DFT results

compound & symmetry & case & theory & remark & result \\
\hline
SrNiGe2 & Cmcm & (110) surface, ending in Sr over Ge & r²SCAN & - & specific surface energy 0.9 J/m² \\
pyrite-type osmium disulfide & Pa$\bar{3}$ & (110) surface, S-terminated, with Os$_{2}$S$_{2}$ beneath & r²SCAN & - & specific surface energy 1.8 J/m² \\
4H-silicon carbide & - & pair made of a titanium substitutional on silicon and a nitrogen interstitial defect & HSE06 & Ti_Si–N_i can rearrange into a lower defect; shallow levels aren't counted & highest stable charge state 2 e; q$_{min}$ (most negative stable charge) -1 e \\
zinc molybdate & P$\bar{1}$ & (001) surface, terminated by 3 O, with Zn beneath, from the bulk band edges & r²SCAN & - & EA 4.1 eV \\
monoclinic aluminum niobate & C2/m & hydrogen interstitial defect & DD-RSH-CAM & - & (+/0) defect level above the top of the valence band 4.78 eV; donor ionization energy (+/0) 1.45 eV; acceptor ionization energy (0/-) 5.79 eV; (0/-) defect level below the bottom of the conduction band 0.44 eV \\
Ga1 Zn5 Zr6 & Immm & (001) surface, Zr$_{2}$Zn$_{2}$-terminated, with Zr$_{2}$Zn$_{2}$ beneath and, on the other side, Zr$_{2}$ZnGa-terminated, with Zr$_{2}$Zn$_{2}$ beneath & r²SCAN & - & averaged surface energy E$_{surf}$ 1.72 J/m²; mean surface stress (f$_{xx}$ + f$_{yy}$)/2 (tension positive) 2.1 N/m \\
Y5GaS9 & P-1 & (010) surface, ending in half a plane of S over S & r²SCAN+rVV10 & - & energy of occupied surface states above the valence band maximum 0.47 eV; mean of the two principal surface stresses (tension positive) 0.9 N/m \\
strontium yttrium oxide & Fd$\bar{3}$m & strontium-on-yttrium antisite defect & r²SCAN with HSE06 band edges & further charges may be stable & no. of unpaired electrons for defect charge 0 1; no. of unpaired electrons for defect charge -1 0.00 \\
As2 S2 Se1 & P2$_{1}$/c & selenium-site vacancy, in the growth regime where the defect forms most readily & r²SCAN+rVV10 with HSE06 band edges & further charges may be stable & formation energy (charge +2, Fermi level at VBM) 0.10 eV; formation energy (charge +1, Fermi level at VBM) 0.84 eV; formation energy (charge 0, Fermi level at VBM) 1.51 eV; formation energy (charge -1, Fermi level at VBM) 2.84 eV; formation energy (charge -2, Fermi level at VBM) 5.08 eV \\
SrZn2Sb2 & P-3m1 & O on Sb's site, in the growth that favours it most & r²SCAN+rVV10 with HSE06 band edges & - & formation energy (E$_{F}$ = E$_{g}$/2) 1.25 eV \\
NbFeGe & Amm2 & (120) surface, ending in Nb over Fe & r²SCAN & - & electron work function 3.6 eV \\
Cu2Cd0.5Co0.5SnS4 & I-42m & random alloy & r²SCAN & - & average magnitude of the local Co spin moment (atomic spheres) 2.26 μ_B \\